Computed values

1. trigonal SrZnBiH(11-20) slab (P3m1, #156), t_film = 9.0 Å: PET-OMat-S (machine-learned potential) surface energy per unit area 0.43 J m⁻²
2. η-Fe5Si3, iron-site antimony (Sb_Fe) (15-fold site), sublattice concentration 1/20: PET-OMat-S (machine-learned potential) substitution energy 2.83 eV
3. monoclinic Sr4Pt2Cu6PbAs7 (Cm, #8), dopants on mutually distant sites: r²SCAN+rVV10 N(E) within ~0.4 eV of E_F 0.352 states/eV per atom
4. tetragonal MnNiZn6 (P4/mmm, #123), nickel-site copper (Cu_Ni), sublattice concentration 1/4: r²SCAN substitution energy 0.50 eV